r²SCAN+U gives CrNiLi₂O₄ (Cmmm, #65) a volume of 8.2 Å³/atom.

DFT-r2SCAN predicts that Mg4Hg2In2Te (I4/mmm) has a volume of 23.0 Å³/atom.